First-principles data

crystal  case  theory  remark  shift in the top-interface electron SBH from the unmodified interface's [eV]
a shorted capacitor of wurtzite Al0.67Sc0.33N (0001) between Pt(111) electrodes  8 cation planes thick, ordered alloy with zigzag chains of the rarer cation, fcc Pt strained to fit the film, abrupt single-domain model, with Ru in place of the metal of the electrode's first plane at its top interface, polarized toward the top interface  LDA on r2SCAN+rVV10 geometries  not checked against measurements  -0.35